Q: What does rev-vdW-DF2 give for the band of the antisymmetric N-C stretch of CH3 bonded to N (3 modes per cell) at the reacting site after the step O-H* + Hf(NMe2)4 → O-Hf(NMe2)3* + HNMe2 on hydroxylated MgO(111) surface (13.1 bridging OH/nm²) (0.9 nm² supercell) (remark: such values missed their lab check in r2SCAN+rVV10; the product may have lower forms)?
A: The harmonic band position averaged over modes with intensities as weights is 1138 cm⁻¹.

Task: estimate the PBEsol result for the band of the O-H stretch of weakly hydrogen-bonded OH bonded to Si (the lower in wavenumber of 2 such; one mode per cell) at the reacting site before the step O-HfI3* + H2S → O-HfI2(SH)* + HI (earlier: HfI4 binds at O-H and loses I as HI) on α-cristobalite SiO2(101) with 4.9 single silanols per nm² (1.6 nm² cell) (remark: such values missed their lab check in r2SCAN+rVV10).
Answer: vibrational frequency in the harmonic approximation 3420 cm⁻¹

Task: estimate the r²SCAN+rVV10 result for the band of the Si-O stretch of O bonded to Ga and Si (one mode per cell) at the reacting site before the step O-H* + O-SiH2(NEt2)* → (O)2SiH2* + HNEt2 (earlier: SiH2(NEt2)2 binds at O-H and loses NEt2 as HNEt2) on amorphous InGaZnO4 slab bearing 6.9 OH per square nanometer of surface (1.2 nm² supercell) (remark: such values missed their lab check in r2SCAN+rVV10; one small patch, and a learned potential made the glass).
Answer: vibrational frequency in the harmonic approximation 976 cm⁻¹ and vibrational wavenumber in the harmonic approximation with hydrogen exchanged for deuterium 961 cm⁻¹

Task: estimate the HSE06 at r²SCAN's lattice result for a S–Mn defect pair (S_N–Mn_Ga) in wurtzite GaN (charge 0, Cs symmetry, local vibrational mode: the 3rd highest of 3, mainly a stretch of Mn-S, in a phonon gap) (remark: its lab check passed, but had no case like this).
Answer: vibrational frequency in the harmonic approximation 390 cm⁻¹

Task: estimate the rev-vdW-DF2 result for the band of the antisymmetric Ti-O stretch of O bonded to three Ru and Ti (mixed with the Ru-O stretch of O bonded to three Ru and Ti; symmetric Ti-N stretch of N bonded to two C and Ti; one mode per cell) at the reacting site after the step Ti(NMe2)4 → Ti(NMe2)3* + NMe2* on Ru(0001), with a quarter layer of O in hcp hollows (2×2) (1.0 nm² cell) (remark: such values missed their lab check in r2SCAN+rVV10; the product may have lower forms).
Answer: vibrational frequency in the harmonic approximation 556 cm⁻¹

Task: estimate the r2SCAN result for Si on Hf's site next to Ta on Hf's site in monoclinic HfO2 in P21/c (charge 0, C1 symmetry, local vibrational mode: the highest of 2, mainly a stretch of O-Si) (remark: its lab check passed, but had no case like this).
Answer: vibrational frequency in the harmonic approximation 870 cm⁻¹, harmonic vibrational frequency with silicon-30 substituted for the defect's silicon-28 atom 866 cm⁻¹ and harmonic LVM frequency with one ¹⁶O located 1.67 Å from the defect Si replaced by ¹⁸O 837 cm⁻¹

Q: What does r²SCAN+rVV10 give for the band of the C-C stretch of CH3 bonded to C (one mode per cell) at the reacting site before the step Et* + H* → C2H6 (earlier: C2H6 dissociates at a bond to H) on Ir(111) with no preadsorbed species (1.0 nm² supercell) (remark: such values missed their lab check in r2SCAN+rVV10)?
A: The vibrational frequency in the harmonic approximation is 1024 cm⁻¹.

Task: estimate the rev-vdW-DF2 result for the band of the symmetric N-H stretch of NH2 bonded to Hf (3 modes per cell) at the reacting site before the step N-H* + N-Hf(NH2)3* → (N)2Hf(NH2)2* + NH3 (earlier: HfCl4 binds at N-H and loses Cl as HCl, then NH3 replaces the grafted group's Cl with NH2, releasing HCl (three times)) on β-Si3N4(0001) (NH2: 6.0 nm⁻², NH: 6.0 nm⁻²) (1.5 nm² supercell) (remark: such values missed their lab check in r2SCAN+rVV10).
Answer: harmonic band position averaged over modes with intensities as weights 3373 cm⁻¹